Computed values

LaScRhSi₂ (I4̄m2)
functional: PBEsol
remark: without LO-TO splitting
ω_max(Γ): 386 1/cm

LaFe₃Ge₂ (P6₃/mmc), neutral interstitial O, calculated in a cell of 36 atoms
functional: PBEsol
remark: doubtful: the cell isn't fully relaxed
density of electronic states g(E) within roughly 0.4 eV on either side of the Fermi level: 0.818 states/eV per atom
DOS spin polarization near E_F: -22.78 %
cell spin magnetic moment: 29.11 μB
maximum local spin moment: 2.474 μB

Sc2Co3Pt (R-3m), neutral Pt-on-Co antisite, 24-atom cell
functional: PBEsol+DMFT
maximum long-time d-shell magnetic moment in the paramagnetic phase: 0.348 μB
largest instantaneous d-electron local moment: 1.479 μB

Ca₄Cu₈SiGeAs₆ (I4̄2m)
functional: HSE06
V/N: 17.5 Å³ per atom

Cu₂C₂N₂SeS (Cm)
functional: HSE06
formation energy: 0.14 eV atom⁻¹

CoPdNi₅ (R3m)
functional: r2SCAN
formation energy: 0.06 eV atom⁻¹

CaLaSe₂(001) surface (I4₁/amd), thickness t = 17.8 Å
functional: r2SCAN+SOC
remark: doubtful
work function φ: 2.19 eV

Ir₄Ni₅(110) surface (I4/mmm), thickness t = 11.0 Å
functional: r2SCAN
surface energy per unit area: 2.74 J m⁻²

orthorhombic palladium monosilicide(110) surface, thickness t = 5.8 Å
functional: rev-vdW-DF2
remark: doubtful: it includes the strain energy of another functional's geometry
surface energy per unit area: 1.71 J m⁻²

Sc2AgGa2 (C2/m), Zr substituting for Sc (next to 4 Ag and 6 Ga), 1 in 12
functional: r2SCAN+rVV10
substitution energy E_sub: 0.27 eV

SrAu₃(112̄0) surface (R3̄m), thickness t = 9.3 Å
functional: r2SCAN+SOC
calculated VBM–CBM gap: 0.00 eV

ZrPt₂Si₂ (P4/nmm), neutral Zr self-interstitial, calculated in a cell of 40 atoms
functional: r2SCAN-L
density of electronic states g(E) within roughly 0.4 eV on either side of the Fermi level: 0.427 states/eV per atom

Mg₃Y₂Sc (P4/mmm)
functional: PBEsol
V/N: 25.3 Å³ per atom

HfNi₆Si₄ (P6̄m2)
functional: rMS-RPBEl
remark: doubtful: the average over energy may be far from the value at the Fermi level itself, and can even change the other way
density of electronic states g(E) within roughly 0.4 eV on either side of the Fermi level: 0.468 states/eV per atom

chromium triiodide (CrI₃), Ti-on-Cr substitution in a sheet, 1-in-8 replacement
functional: BLYP
electron affinity χ: 4.61 eV

AgSnMnTe₃, (001)-cut slab, roughly 9 angstroms thick, using the ordered phase's crystallographic axes, outermost tellurium atoms replaced by selenium
functional: MS-B86bl
magnetic moment: 0.67 μB/atom

MnFeSn₄(100) surface (I422), thickness t = 6.5 Å
functional: LDA
remark: doubtful: it includes the strain energy of another functional's geometry
surface energy per unit area: 1.22 J m⁻²

PtSnS (Pca21), (100) surface, 12.2 Å film
functional: HSE06
calculated VBM–CBM gap: 0.49 eV

AlNbO4 (P2/c), neutral Al vacancy, 48-atom cell
functional: r2SCAN
avg. 1NN radial relaxation around the defect (+ outward, − inward): 0.148 angstrom
max. displacement of host atoms: 0.262 angstrom

BaPt2In (P63/mmc), (10-10) surface, 8.0 Å film
functional: r2SCAN
work function φ: 3.57 eV

Ca₂Al₃(100) surface (Fdd2), thickness t = 12.7 Å
functional: r2SCAN
surface energy per unit area: 0.92 J m⁻²

WMoGe₄ (P4/mmm)
functional: r2SCAN
density of electronic states g(E) within roughly 0.2 eV on either side of the Fermi level: 0.195 states/eV per atom

YRhInGa₄ (P4/mmm), Cu-on-Ga substitution, 1-in-16 replacement
functional: PBEsol+DMFT
maximum long-time d-shell magnetic moment in the paramagnetic phase: 0.037 μB
largest instantaneous d-electron local moment: 1.166 μB

La₅PSe₄ (I4/mmm)
functional: MS1
calculated VBM–CBM gap: 0.00 eV